DFT results

Crystal & Case & Method & r(H–In) for the newly formed bond, product [Å] \\
\hline
InF3(01-12) slab & ligand transfer F* + AlH(CH3)2 → H* + AlF(CH3)2, which hands H to a top In atom (originally bonded to 6 F), 1.17 nm² cell & r2SCAN+rVV10 & 1.92 \\